dissociation of adsorbed HCHO into CH2* and O* on Si-terminated C54 TiSi2(111) by r2SCAN+rVV10//rev-vdW-DF2 (remark: not checked against measurements) => reaction energy at infinite separation of the adsorbed species -1.05 eV